Calculated properties

SrLa2Zn3 (P4/mmm) by HSE06 hybrid DFT => enthalpy of formation -0.28 eV atom⁻¹
MgY3 (Pm-3m), using the Y3Al cell parameters by r2SCAN meta-GGA => near-Fermi-level density of states (DOS, window half-width ≈ 0.2 eV) 1.361 states/eV per atom, avg. Fermi velocity v_F 2.457 10⁵ m/s, orientationally averaged unscreened plasma frequency 3.262 eV, directionally averaged resistivity–mean free path product 13.14 10⁻¹⁶ Ω m²
Zn4CdSeTe4 (R3m) by HISS => bulk elastic modulus 51 GPa
MoTa2Si2 (P4/mbm) by DFT-LDA => average volume per atom 14.7 Å³/atom